Within PBEsol ΔSCF on r2SCAN+rVV10 geometries, a surface Al atom (bonded to 6 Ru and 2 Al, and to Ta of the adsorbate; 0.3 Å below the adsorbate-free surface's top heavy atom) beside intact adsorbed TaCl5 on bare RuAl(110) surface (surface concentration Γ = 1.00 nm⁻²) (remark: its lab check passed, but had no case like this; its calibration, in a metal, may not carry over; at best metastable, as a reacted form is lower) is found to have a core-level Al 2p3/2 binding energy (from the Fermi level, calibrated to one measured line) of 71.41 eV.

A surface Al atom (bonded to F and 3 O, and to N of the adsorbate; 1.5 Å below the adsorbate-free surface's top heavy atom) beside intact adsorbed SiMe3(NMe2) on amorphous Al2O3 with 7.2 F atoms/nm² (surface concentration Γ = 0.90 nm⁻²) was studied in r2SCAN ΔSCF on r2SCAN+rVV10 geometries (remark: its lab check passed, but had no case like this; one small patch, and a learned potential made the glass; the surface is metastable, as it has a lower form; its calibration, in a metal, may not carry over; a bond of the surface opens), where its core-level Al 2p3/2 binding energy (from the vacuum level of the adsorbate-free surface, calibrated to one measured line) equals 81.72 eV.

Within r2SCAN ΔSCF on r2SCAN+rVV10 geometries, a surface Al atom (bonded to 6 Ni and Al, and to 2 F of the adsorbate; 0.3 Å above the adsorbate-free surface's top heavy atom) beside reacted SF4 (split into S (on Al and Ni), 2 × F (on Al and Ni) and 2 × F (on Al)) on bare NiAl(110) surface (surface concentration Γ = 1.08 nm⁻²) (remark: its lab check passed, but had no case like this; its calibration, in a metal, may not carry over; other products may be lower) is found to have a core-level Al 2p3/2 binding energy (from the Fermi level, calibrated to one measured line) of 73.39 eV.

A surface Al atom (bonded to 4 N; 1.7 Å below the surface's top heavy atom; one of 6 alike) of AlN(10-10) with one NH2 on each surface Al atom and one H on each surface N atom was studied in PBEsol ΔSCF on r2SCAN+rVV10 geometries (remark: its lab check passed, but had no case like this; its calibration, in a metal, may not carry over), where its core-level Al 2p3/2 binding energy (from the vacuum level, calibrated to one measured line) equals 77.24 eV.